Computed values

According to r2SCAN+rVV10, RbTlNpTe3 (P2_1/m) has a magnetic moment per atom of 0.00 μB per atom.